Computed values

Ru6Ag6CuNi3 [Fmm2] / PBEsol / atomic volume: 13.9 Å³/atom